{"compound": "TlRb3Cl4", "space_group": "I4/mmm", "method": "rev-vdW-DF2", "remark": "without LO-TO splitting", "maximum zone-center phonon frequency (no LO-TO splitting) [cm^-1]": 139}
{"compound": "Zn4Hg2S5Se", "space_group": "R3m", "system": "+2% (0001) biaxial strain, out-of-plane dimension fixed", "method": "HSE06 hybrid DFT", "remark": "without LO-TO splitting", "maximum zone-center phonon frequency (no LO-TO splitting) [cm^-1]": 322}
{"compound": "ordered SrSe0.25Te0.75", "space_group": "Cmmm", "method": "DFT (PBEsol)", "remark": "without LO-TO splitting", "maximum zone-center phonon frequency (no LO-TO splitting) [cm^-1]": 159}
{"compound": "AlCoPtTa", "space_group": "P4mm", "method": "PET-OMat-S (machine-learned potential)", "remark": "without LO-TO splitting", "maximum zone-center phonon frequency (no LO-TO splitting) [cm^-1]": 343}
{"compound": "AuGe", "space_group": "P63/mmc", "method": "r2SCAN meta-GGA", "remark": "without LO-TO splitting", "maximum zone-center phonon frequency (no LO-TO splitting) [cm^-1]": 160}
{"compound": "LaCaNaF6", "space_group": "P3", "system": "-3% (0001) biaxial strain, out-of-plane dimension fixed", "method": "DFT (PBEsol)", "remark": "without LO-TO splitting", "maximum zone-center phonon frequency (no LO-TO splitting) [cm^-1]": 428}
{"compound": "CuAt", "space_group": "F-43m", "method": "HSE06 hybrid DFT", "remark": "without LO-TO splitting", "maximum zone-center phonon frequency (no LO-TO splitting) [cm^-1]": 112}
{"compound": "ordered ZnS0.75Se0.25", "space_group": "Pmn21", "method": "DFT (PBEsol)", "remark": "without LO-TO splitting", "maximum zone-center phonon frequency (no LO-TO splitting) [cm^-1]": 330}
{"compound": "SnSTe", "space_group": "I212121", "system": "-1% uniaxial strain along [100]", "method": "r2SCAN meta-GGA", "remark": "without LO-TO splitting", "maximum zone-center phonon frequency (no LO-TO splitting) [cm^-1]": 325}
{"compound": "ordered Sc0.8Ga0.2N", "space_group": "Immm", "method": "r2SCAN meta-GGA", "remark": "without LO-TO splitting", "maximum zone-center phonon frequency (no LO-TO splitting) [cm^-1]": 676}
{"compound": "MgSc2Zr", "space_group": "P4/mmm", "method": "DFT (PBEsol)", "remark": "without LO-TO splitting", "maximum zone-center phonon frequency (no LO-TO splitting) [cm^-1]": 242}
{"compound": "ZnSbAs", "space_group": "P3m1", "method": "HSE06 hybrid DFT", "remark": "without LO-TO splitting", "maximum zone-center phonon frequency (no LO-TO splitting) [cm^-1]": 164}
{"compound": "SnNi2Y2", "space_group": "Immm", "method": "DFT (PBEsol)", "remark": "without LO-TO splitting", "maximum zone-center phonon frequency (no LO-TO splitting) [cm^-1]": 212}
{"compound": "chalcopyrite CdSiSb2", "method": "PET-OMat-S (machine-learned potential)", "remark": "without LO-TO splitting", "maximum zone-center phonon frequency (no LO-TO splitting) [cm^-1]": 316}
{"compound": "ordered Hf0.25Ti0.75Zn", "space_group": "I4/mmm", "method": "MACE-MPA-0 (machine-learned potential)", "remark": "without LO-TO splitting", "maximum zone-center phonon frequency (no LO-TO splitting) [cm^-1]": 241}
{"compound": "PdFeOTe", "space_group": "P4/nmm", "system": "at 1.5 GPa", "method": "DFT (PBEsol)", "remark": "without LO-TO splitting", "maximum zone-center phonon frequency (no LO-TO splitting) [cm^-1]": 571}